formula	method	shortest distance across the interface [Å]	interface dipole [eV]
Pm-3m ScAl3(111) on P-3m1 CaMg2As2(0001)	r2SCAN+rVV10	2.73	1.24
fcc Co(100)/MnSe(100) stack	r2SCAN+rVV10	2.44	0.527
Pt2Si3(0001)/Cu2O(111) stack	r2SCAN+rVV10	1.64	-0.306
Cd(0001)/Ba3As2O8(0001) stack	r2SCAN+rVV10	2.69	1.80